- H2O adsorbed on Si-terminated MnP-type RhSi(011) (axes b < a < c) precovered with 12.6 Si per nm², 1.58 nm² cell: rev-vdW-DF2 (remark: the surface itself rearranges; the layer rearranges into a higher form than its reference, and a lower one may exist; the search may have missed a lower arrangement of the layer) minimum adsorbate–surface O–Si distance 1.93 Å, d_max(O-H) within the adsorbate 1.01 Å
- SiO adsorbed on the Si-terminated Mo₃Si(110) surface precovered with 17.7 Si atoms/nm², supercell area of 1.35 nm²: rev-vdW-DF2 (remark: the surface itself rearranges; the search may have missed a lower arrangement of the layer) minimum adsorbate–surface O–Si distance 1.67 Å, shortest silicon-silicon bond from adsorbate to surface 2.54 Å, O–Si bond length in the adsorbate 1.70 Å
- HCOOH adsorbed on bare β-Si3N4(0001), coverage 0.67 per nm², intact: r2SCAN+rVV10 (remark: the surface is metastable, as it has a lower form; at best metastable, as a reacted form is lower in r2SCAN+rVV10) shortest O-Si bond length between adsorbate and surface 1.65 Å, shortest C-N bond length between adsorbate and surface 1.52 Å, minimum H-bond length, adsorbate O-H···N (H···acceptor distance) 2.35 Å, largest change in d(C–O) from the free to the adsorbed molecule 0.183 Å, largest change in d(C–H) from the free to the adsorbed molecule -0.005 Å, largest change in d(O–H) from the free to the adsorbed molecule 0.005 Å